Simulation summary

At the HSE06-D3(BJ)//r2SCAN+rVV10 level, the etch step (*Si)SiH3 + HF(g) → *SiH + SiH3F(g) (HF breaking the last Si-Si back bond) on Si(111), with one H on each top Si atom (1.15 nm² cell) (remark: r2SCAN+rVV10 missed its lab check on barriers) shows an intrinsic barrier from the adsorbed state of 1.59 eV, an energy of the transition state relative to the isolated reactants of 1.45 eV and a reverse barrier from the adsorbed products of 2.32 eV.
At the rev-vdW-DF2//r2SCAN+rVV10 level, the etch step (*O)2ZrF2 + H2O(g) → (*O)ZrF2(OH)···*OH (H2O adding across the Zr-O back bond; once the site has reacted with 1 HF; Zr in place of the reacting Si atom; the site also has a dative bond to *OH) on α-cristobalite SiO2(101) with 4.9 single silanols per nm² (1.63 nm² cell) (remark: r2SCAN+rVV10 missed its lab check on barriers) shows a ΔE‡ relative to the adsorbed reactants of 0.75 eV, an E(TS) − E(separated reactants) of -0.11 eV and a reverse activation energy of 0.02 eV.